| Formula | Space group | Case | Functional | Remark | Result |
|---|---|---|---|---|---|
| ordered Al0.25Ga0.75Sb0.5As0.5 | R3m, No. 160 | - | MACE-MPA-0 (machine-learned potential) | without LO-TO splitting | top optical phonon 303 cm⁻¹ |
| Pb2SnHf3O9 | P4/mmm, No. 123 | - | r2SCAN | - | density 9.636 g/cm³; mean distance to the nearest neighbour 2.226 Å; lattice constant a 4.114 Å; lattice constant c 12.34 Å; mean distance from the Hf site to its 6 nearest neighbours 2.057 Å |
| Ag5Au2 | I4/mmm, No. 139 | biaxial ε_∥ = -2%, (100) plane | PBEsol | doubtful: the k-mesh, or the interpolation on it, may be too coarse | density of states within about 0.2 eV of the Fermi level 0.250 states/eV per atom |
| CuHg2GaTe4 | I-4 | - | PBEsol | - | energy of formation -0.19 eV per atom |
| RhNiCu3Al5 | P4mm | +1% biaxial strain in the (100) plane | PBEsol | - | density of states within about 0.2 eV of the Fermi level 0.311 states/eV per atom; mean in-plane stress, positive in tension 1.270 GPa |
| ordered Sn2Ge0.5Si0.5C | Pm, No. 6 | +1.5% uniaxial deformation along [100] | r2SCAN | - | theoretical band gap 0.00 eV |
| PtMnO2 | R-3m, No. 166 | - | r2SCAN | - | energy of formation -1.41 eV per atom |
| Fe10CoPt | P-1, No. 2 | - | HSE06 | - | volume 12.5 Å³ per atom |